compound  space group  case  method  result
Cd2SSe  P3m1  neutral Se vacancy (site 1 of 2), 32-atom cell  r²SCAN  mean radial displacement of the defect's first coordination shell (positive outward) -0.244 Å; max. displacement of host atoms 0.565 Å
CuAg6  I4/mmm, No. 139  neutral Cu_{Ag} (site 3 of 3), 35-atom host supercell  GGA-PBEsol  density of states within about 0.4 eV of the Fermi energy 0.269 states/eV per atom